Calculated properties

When a Zr atom (bonded to 7 O at 2.09 to 2.39 Å; 2.3 Å from the defect's centre; 3.1 Å into the monoclinic ZrO2(010) from the electrode's outer plane) at an O vacancy (2.0 Å into the monoclinic ZrO2(010) from the electrode's outer plane) in a stack of (010)-oriented monoclinic ZrO2 between two (001)-oriented TiN electrodes with O added at an areal density of 5.5 nm⁻² is calculated with r2SCAN (remark: one small model of the interface; includes a wider rearrangement of the stack; atoms move off their sites; the defect has rebonded away from its first site), the Bader charge of Zr (ground state) is 2.68 e and the gain of electrons on the atom with a core hole (in the bands within about 1 eV of the Fermi level) is 0.55.

When the vapor-phase elimination of atomic Br from SnBr3I to give SnBr2I is calculated with PBE0-D3(BJ)//ωB97X-D3(BJ) (remark: not checked against measurements), the bond dissociation energy at 0 K is 2.88 eV.

We ran ωB97M-V//ωB97X-D3(BJ) on gaseous Cu(acac)(N2)⁺ (cation of: (acetylacetonato)(dinitrogen)copper) and found that its ground-state spin multiplicity is 2.

When the HfSi(210) surface reaction CHC* → C2* + H* (Si-terminated slab, cell edges b < c < a) is calculated with rev-vdW-DF2 (remark: not checked against measurements), the reaction energy (each species adsorbed separately) is 0.20 eV.

We ran LAK on r2SCAN geometries on an O atom (bonded to 3 Ga at 1.86 to 1.94 Å) (the higher in coupling of 2 such) in Ga2O3 with an amorphous structure (quenched structure 4, no defects) (remark: such values missed their lab check; a learned potential made the glass) and found that its quadrupole coupling C_Q of ¹⁷O is 6.08 MHz.

When an α-quartz SiO2(0001) slab with 1.4 HF adsorbed per nm² of its initially bare, Si–O–Si-bridged face (1.44 nm² surface cell) is calculated with r2SCAN+rVV10 (remark: a rebuilt layer, which a real surface needn't reach), the highest occupied level of the slab's upper half (relative to vacuum) is -8.57 eV and the lowest unoccupied level of the slab's upper half (relative to vacuum) is -2.26 eV.

When the aqueous cleavage of the Ge-O bond of Ge(OH)F2-OGe(OH)3 (a cluster model of GeO2) by water (3 further explicit waters, in pure water, an alternative to the lowest path found, associative path) is calculated with ωB97M-V/C-PCM//B3LYP-D4 (remark: this method missed its lab check), the Gibbs energy barrier at 25 °C (largest rise from the reactants or any minimum reached first) is 33.4 kJ/mol.

We ran a mean-field microkinetic model on rev-vdW-DF2 (worse than guessing on published processes) on thermal ALD of CuAl2 on Al-terminated θ-CuAl2(001) from Cu(P(CH3)3)(acac), then AlH3(N(CH3)3) (doses: 10 Pa for 2 s then 100 Pa for 10 s, with 5 s purges, acac: acetylacetonate) (remark: this model missed its lab check; the precursor already loosens a ligand as it lands; the model has no sink for the precursor's carbon, so any that stays limits growth; saturation is unsure, as dense layers rebuild the surface; the cycles deposit an excess of the co-reactant's metal, with solid Al2O3 favoured; the co-reactant alone keeps depositing its own metal) and found that its net Al growth per cycle (400 °C) is 1e+07 atoms/nm² and its net Cu growth per cycle (400 °C) is 0.00 atoms/nm².

We ran PBEsol on r2SCAN geometries on an extra Mg atom in amorphous Si2N2O (Fermi level at mid-gap) (remark: not checked against measurements; a learned potential made the glass; no lower charge was tried; the guest binds to a flaw of the glass in some cells; this method may prefer other sites) and found that its most stable charge state is 0.00 e.

When interstitial N in Ti (P63/mmc) (under 1 bar of N2, if no compound forms) is calculated with RPBE on rescaled r2SCAN geometries (remark: the same calculation in r2SCAN missed its lab check on heats of solution; beyond the dilute limit, so only a formal value), the log10 of the solubility in N atoms per host atom (100 °C) is 41.1, the log10 of the solubility in N atoms per host atom (400 °C) is 20.8 and the log10 of the solubility in N atoms per host atom (800 °C) is 11.4.

When an O atom (bonded to 2 In, 1 Ga and 1 Zn; 2.95 Å from the defect) at an O vacancy holding one H (charge +1; as H on metal; the missing O was bonded to 1 In, 1 Ga and 1 Zn; nearest metals Ga at 1.7 Å, Zn at 2.1 Å, In at 2.3 Å, Zn at 2.8 Å and Zn at 3.0 Å) in InGaZnO4 with an amorphous structure is calculated with HSE06 on r2SCAN geometries (remark: such values missed their lab check; a learned potential made the glass), the quadrupole coupling C_Q of ¹⁷O is 3.51 MHz.

When an isolated 0.64 nm thick (001) slab of TiSi2 (Fddd) (slab of 3 atomic planes plus an ordered array of 5.1 oxygen adatoms per nm² on the upper face, indexed with a shortest and c longest) is calculated with PBEsol on rescaled r2SCAN geometries, the density of states at the Fermi level (per atom of the conductor) is 0.480 states/(eV atom).

When gaseous As4 (name: tetraarsenic) is calculated with PBE0-D3(BJ)//ωB97X-D3(BJ), the vertical ionization energy is 8.82 eV and the adiabatic ionization energy is 8.35 eV.

When an antipolar o-HfO2 (100) film (Pbca, freestanding, 6 cation layers thick) (Miller indices referred to a 10.0 × 5.2 × 5.0 Å cell, 2 HCl adsorbed per 26 Å² surface cell on each side) is calculated with r2SCAN+rVV10 (remark: not checked against measurements), the mean cation Bader charge in cation layer 1 (counted from the surface, mean of both faces) is 2.62 e, the mean cation Bader charge in cation layer 2 (counted from the surface, mean of both faces) is 2.66 e and the mean cation Bader charge in cation layer 3 (counted from the surface, mean of both faces) is 2.66 e.

We ran r2SCAN+rVV10 on MoCl5 adsorbed on the clean Cu(111) surface (adsorbed without dissociation, 1.14/nm²) (remark: this method missed its lab check) and found that its adsorption energy (negative if bound) is -3.84 eV.

We ran HSE06 ΔSCF on r2SCAN geometries on an In atom (with a share of the trapped electrons; neighbours O at 2.19, 2.19, 2.20 and 2.37 Å; nearest metal In at 2.85 Å; 2.05 Å from the defect) at an O vacancy (charge 0; the missing O was bonded to 4 In; nearest metals In at 1.9 Å, In at 2.0 Å, In at 2.6 Å, In at 2.6 Å and In at 3.6 Å) in amorphous phase of In-Ga-Zn-O with 3:1:1 cation stoichiometry (remark: not checked against measurements; a learned potential made the glass) and found that its core-level In 3d binding-energy shift (relative to its element's mean in the defect-free film) is -0.08 eV.

When a Si dangling bond with two C back-bonds and one N back-bond near the nitridated SiO2/4H-SiC(11-20) interface (0.6 Å into the 4H-SiC from interface 1, total charge 0, reaction: Si• + H2O → Si-OH + H) is calculated with RPBE + transition-state theory with a kT/h prefactor (remark: one path at one site in one model; an end point may not be fully relaxed; more than one step, with one saddle converged; not checked against measurements), the log10 of the zero-point-corrected forward rate per second (at 125 °C) is 4.1 and the log10 of the zero-point-corrected forward rate per second (at 400 °C) is 7.9.

When the dissociative attachment process e + OsO2 → O + OsO⁻ in the gas phase is calculated with PBE0-D3(BJ)//ωB97X-D3(BJ) (remark: not checked against measurements), the thermochemical threshold energy at 0 K is 4.33 eV.

When one H2O molecule in amorphous-phase Si2N2O (lowest-energy solute site in one amorphous cell, centred 2.35 Å from the nearest atom of the solute-free host, minimum solute–host separation r(H–O) = 1.79 Å) is calculated with rev-vdW-DF2 on r2SCAN+rVV10 geometries (remark: not checked against measurements; a learned potential made the glass; for the intact gas, which may also react with the glass), the solution energy (from the free gas, negative if bound) is -0.38 eV.

When a free-standing 0.73 nm thick (111) film of W (Im-3m) (8 atomic layers, 300 K, current along [10-1]) is calculated with RPBE on rescaled r2SCAN geometries (remark: not checked against measurements; functionals differ widely on its moments), the ballistic conductance per width (Fermi level shifted by -0.2 eV) is 4.55 G₀/nm, the ballistic conductance per width (Fermi level shifted by -0.1 eV) is 5.35 G₀/nm, the ballistic conductance per width (Fermi level shifted by +0.1 eV) is 6.45 G₀/nm and the ballistic conductance per width (Fermi level shifted by +0.2 eV) is 5.30 G₀/nm.

We ran r2SCAN+rVV10//rev-vdW-DF2 on CCHCHCHCHCC* → CCHCHCCHCC* + H* on Ru(10-15) (remark: the same calculation in rev-vdW-DF2 missed its lab check) and found that its activation barrier from the adsorbed reactant is 0.51 eV.

We ran binary-encounter-Bethe (BEB) theory on Hartree-Fock orbitals with an ωB97M-V threshold on gaseous PbBr3 (name: lead tribromide) (remark: not checked against measurements; too low, as an outer core shell is left out) and found that its total electron-impact ionization cross section at 10 eV is 0.0563 Å², its total electron-impact ionization cross section at 12 eV is 0.494 Å², its total electron-impact ionization cross section at 15 eV is 3.28 Å², its total electron-impact ionization cross section at 20 eV is 7.42 Å², its total electron-impact ionization cross section at 30 eV is 12.2 Å² and its total electron-impact ionization cross section at 50 eV is 15.2 Å².

When interstitial O in amorphous In-Zn-O with an In/Zn atomic ratio of 1/5 (charge -2, as an oxide ion, with O bonded to Zn at 2.00 Å, In at 2.09 Å, In at 2.24 Å, In at 2.27 Å) is calculated with r2SCAN (remark: a learned potential made the glass), the highest harmonic wavenumber of the defect's atoms, with the host held is 559 cm-1 and the Bader charge of that O is -1.30 e.

We ran B2GP-PLYP-D3(BJ)//ωB97X-D3(BJ) on the gas-phase dissociative electron attachment e⁻ + MgMe → Mg + CH3⁻ (remark: not checked against measurements) and found that its thermochemical threshold energy at 0 K is 1.08 eV.

We ran r2SCAN on r2SCAN+rVV10 geometries on a C atom (in CH3; bonded to 3 H, and to Si of the surface) of reacted CH2 (turned into CH3 (with H from the slab, on Si)) on Si0.5Ge0.5(100)(2×1) surface with one hydrogen atom bonded to each end of every dimer (coverage 0.82 × 10¹⁴ cm⁻²) (remark: one random arrangement of the alloy; other products may be lower) and found that its Bader charge of C (ground state) is -0.70 e, its Bader charge of C (with the core hole, counting its charge) is -1.41 e and its adsorbate's gain of Bader electrons with the core hole (which overstates the charge transfer) is 0.29.

When the reaction HCl(g) → HCl(surface, split or whole) on surface obtained by adsorbing 9.3 HCl per nm² on the bare (111) face of bixbyite-structured Y2O3 (1.94 nm² surface cell) is calculated with RPBE//r2SCAN+rVV10 (remark: not checked against measurements; a rebuilt layer, which a real surface needn't reach), the mean reaction energy (from zero up to this coverage) is -1.11 eV and the mean reaction energy (from 6.2 per nm² up to this coverage) is -0.53 eV.

When the initial uptake of tricarbonyl(trimethylenemethane)ruthenium after the inhibitor 1-hexyne (100 Pa; a layer with a one-molecule gap in each cell wherever it stays) on bare Ru(0001) versus amorphous SiO2 with 4.1 OH per nm² (precursor at 10 Pa) is calculated with transition-state theory on optB88-vdW//r2SCAN+rVV10 (no better than guessing on published processes) (remark: r2SCAN+rVV10 missed its lab check on sticking probabilities; first steps on ideal surfaces, not a film's selectivity; one patch of a glass that a learned potential made; the reference surface relaxed to a lower form; the slab has a lower form; this approach missed its lab check on selectivity; uptake on Ru(0001) is rough), the log10 of the uptake rate on Ru(0001) over that on SiO2 (150 °C) is -27.2.

We ran r2SCAN-D4//ωB97X-D3(BJ) on the gas-phase insertion WF6 + SiCl2 → W(SiCl2F)F5 (remark: the same calculation in ωB97M-V missed its lab check on activation energies) and found that its activation enthalpy at 298 K (from separated reactants, singlet path) is 36.0 kJ/mol.

We ran r2SCAN+rVV10 on the reaction SiH2Cl2(g) → SiHCl2* + H* (dissociative adsorption) at the two atoms of one dimer (bare Si and bare Si) on otherwise Cl-covered Si(001)-2×1 (2.36 nm² cell) (remark: this method missed its lab check on barriers) and found that its activation barrier (from the adsorbed state) is 0.34 eV, its transition-state energy (relative to the separated reactants) is -0.30 eV, its reverse barrier is 2.02 eV and its overall barrier (largest rise from any state to a later one) is 0.34 eV.

We ran transition-state theory on r2SCAN+rVV10 on the reaction N-H* + HfCp(OMe)3 → N-Hf(C5H5)(OMe)2* + MeOH (HfCp(OMe)3 = (cyclopentadienyl)trimethoxohafnium) at a full inhibitor layer of acetylacetone (enol) (bound by Hacac + NH2* → C5H7O2* + NH3; 3.4 per nm²), less one molecule per cell, on amorphous Si3N4 surface with 4.3 NH2 nm⁻² and 4.3 NH nm⁻² (at a gas pressure of 10 Pa, in a 1.16 nm² simulation cell) (remark: not checked against measurements; its edge-sharing tetrahedra may be unusually reactive; one patch of a glass that a learned potential made; the slab has a lower form; with estimated vibrations) and found that its Arrhenius activation energy of the reaction from the adsorbed state (250 °C) is 1.78 eV, its log10 of the prefactor of the reaction from the adsorbed state in s⁻¹ (250 °C) is 13.1, its log10 of the rate constant of the reaction from the adsorbed state in s⁻¹ (250 °C) is -4.0, its log10 of the reverse rate constant in s⁻¹ (250 °C) is 8.1 and its log10 of the reaction probability per collision (250 °C) is -19.0.

We ran rev-vdW-DF2//r2SCAN+rVV10 on the reaction I(g) → I(surface) on initially bare RuAl(110), after adsorbing 8.0 I per nm² (1.00 nm² cell) (remark: r2SCAN+rVV10 missed its lab check; r2SCAN+rVV10's magnetism here may be an artefact) and found that its mean reaction energy (from zero up to this coverage) is -2.77 eV.

We ran HSE06 on polar orthorhombic (Pca21) ZrO2 with Sc on 12.5% of the cation sites and Nb on 12.5% of the cation sites (zero stress, one Zr24Sc4Nb4O64 special quasirandom structure (SQS)) (remark: not checked against measurements) and found that its mean optical permittivity is 4.78.